Calculated properties

Q: What does DFT-r2SCAN give for Y₂Si₃O₃N₄ (P4̄2₁m)?
A: The net magnetic moment is 0.00 μB per atom.

Q: What does r²SCAN+D4 give for La2Te5 (Cmcm)?
A: The net magnetic moment is 0.00 μB per atom.

Q: What does DFT-r2SCAN give for Cu2HgSiTe2Se2 (P1)?
A: The net magnetic moment is 0.00 μB per atom.

Q: What does DFT-PBEsol give for zinc-blende CdSe (F-43m)?
A: The net magnetic moment is 0.00 μB per atom.

Q: What does DFT-r2SCAN give for CrZrNbTe4 (Cm)?
A: The net magnetic moment is 0.00 μB per atom.

Task: estimate the DFT-r2SCAN result for Cu₄CaP₃ (P4/mmm).
Answer: net magnetic moment 0.00 μB per atom

Task: estimate the DFT-r2SCAN result for niobium pentoxide (C2).
Answer: net magnetic moment 0.00 μB per atom

Q: What does DFT-r2SCAN give for PbPt₃P (P4/nmm)?
A: The net magnetic moment is 0.00 μB per atom.